Computed values

DFT-PBEsol gives Pt2Cu5Ni [I4/mmm] (+2% biaxial strain in the (100) plane) (remark: doubtful: the average over energy may be far from the value at the Fermi level itself, and can even change the other way) a density of states within about 0.2 eV of the Fermi level of 0.762 states/eV per atom.

WC gives AgBaInPd [R3m] a density of states within about 0.2 eV of the Fermi level of 0.579 states/eV per atom and a mean Fermi velocity of 5.571 10⁵ m/s.

DFT-r2SCAN gives GaMn2Ti [Fm-3m] (on the lattice of WMn2Ga) (remark: doubtful) a density of states within about 0.2 eV of the Fermi level of 0.710 states/eV per atom, a mean Fermi velocity of 4.145 10⁵ m/s, a spin polarisation near the Fermi level of -26.41 % and a largest spin moment on one atom of 3.238 μB.

DFT-r2SCAN gives TiCu5 [F-43m] a density of states within about 0.2 eV of the Fermi level of 0.670 states/eV per atom, a Drude plasma energy (mean over directions) of 3.711 eV and a resistivity times mean free path, ρλ (mean over directions) of 10.02 10⁻¹⁶ Ω m².

DFT-PBEsol gives Ca2PtSn [P4/mmm] (remark: doubtful) a density of states within about 0.2 eV of the Fermi level of 0.336 states/eV per atom and a mean Fermi velocity of 8.311 10⁵ m/s.

TASK predicts that gray antimony (Sb) (+2.25% shear strain between [1-100] and [0001]) has a density of states within about 0.2 eV of the Fermi level of 0.034 states/eV per atom.

DFT-r2SCAN predicts that Cu4IrNi [P4/mmm] has a density of states within about 0.2 eV of the Fermi level of 0.751 states/eV per atom, a Drude plasma energy (mean over directions) of 5.829 eV, a Drude plasma energy (in the basal plane) of 6.554 eV, a Drude plasma energy (along c) of 4.002 eV, a resistivity times mean free path, ρλ (mean over directions) of 7.595 10⁻¹⁶ Ω m² and a resistivity times mean free path, ρλ (in the basal plane) of 5.938 10⁻¹⁶ Ω m².

WC gives CrNb6 [C2/m] a density of states within about 0.2 eV of the Fermi level of 1.272 states/eV per atom.

DFT-PBEsol predicts that AgCu2SbTe4 [I-42m] (at 4 GPa) has a density of states within about 0.2 eV of the Fermi level of 0.215 states/eV per atom.

DFT-PBEsol gives CsCl-type FeSi (-2% biaxial strain in the (110) plane) (remark: doubtful: the average over energy may be far from the value at the Fermi level itself, and can even change the other way) a density of states within about 0.2 eV of the Fermi level of 0.319 states/eV per atom.

DFT-PBEsol gives MoSi2-type AlAu2 (+1.6% uniaxial strain along [110]) a density of states within about 0.2 eV of the Fermi level of 0.244 states/eV per atom, a mean Fermi velocity of 11.43 10⁵ m/s, an energy relative to the unstrained cell of 1.489 meV/atom and a uniaxial stress, positive in tension of 1.665 GPa.

DFT (LDA) gives As2CoLaNi [I-4m2] a density of states within about 0.2 eV of the Fermi level of 0.953 states/eV per atom, a spin polarisation near the Fermi level of -30.50 % and a largest spin moment on one atom of 0.319 μB.

DFT-r2SCAN predicts that CaCu2SiAs [I4mm] has a density of states within about 0.2 eV of the Fermi level of 0.202 states/eV per atom, a Drude plasma energy (mean over directions) of 4.655 eV, a Drude plasma energy (in the basal plane) of 4.901 eV, a Drude plasma energy (along c) of 4.118 eV, a resistivity times mean free path, ρλ (mean over directions) of 19.15 10⁻¹⁶ Ω m² and a resistivity times mean free path, ρλ (in the basal plane) of 18.05 10⁻¹⁶ Ω m².

OFR2 predicts that C40 TaSi2 [P6422] has a density of states within about 0.2 eV of the Fermi level of 0.325 states/eV per atom.

SOGGA gives TiSTe [P-3m1] a density of states within about 0.2 eV of the Fermi level of 0.498 states/eV per atom.

HSE12s+SOC gives AsLaPRh2 [I4mm] a density of states within about 0.2 eV of the Fermi level of 0.600 states/eV per atom.

WC gives TiGeSi [Cmmm] a density of states within about 0.2 eV of the Fermi level of 0.884 states/eV per atom.

AM05 predicts that Rh2SiZn [P4/mmm] (on the lattice of Rh2ZnAl) has a density of states within about 0.2 eV of the Fermi level of 0.350 states/eV per atom and a mean Fermi velocity of 4.780 10⁵ m/s.

DFT-r2SCAN predicts that Al4FeRu3 [P4/mmm] (on the lattice of FeNi3Al4) has a density of states within about 0.2 eV of the Fermi level of 0.668 states/eV per atom, a spin polarisation near the Fermi level of -19.97 % and a largest spin moment on one atom of 1.260 μB.

MS-PBEl gives As4Mo2TaW [Pmm2] a density of states within about 0.2 eV of the Fermi level of 0.500 states/eV per atom.

DFT-PBEsol predicts that RhNi2Al3 [P4/mmm] has a density of states within about 0.2 eV of the Fermi level of 0.388 states/eV per atom, a shear modulus (Hill average) of 89.83 GPa, a Young's modulus (Hill average) of 232.0 GPa, an elastic constant C11 of 267.8 GPa, an elastic constant C12 of 136.7 GPa and an elastic constant C13 of 153.7 GPa.

r2SCAN+SOC predicts that Mn2FePd [Pmm2] (at 4 GPa) (remark: doubtful: the cells may be in different spin or electronic states, so their differences needn't come from the stated change) has a density of states within about 0.2 eV of the Fermi level of 0.610 states/eV per atom.

optB86b-vdW gives GeHf2Sb2Si [P-4m2] a density of states within about 0.2 eV of the Fermi level of 0.338 states/eV per atom.

DFT-HSE06 predicts that Mo2N [R-3m] has a density of states within about 0.2 eV of the Fermi level of 0.389 states/eV per atom and a mean Fermi velocity of 4.975 10⁵ m/s.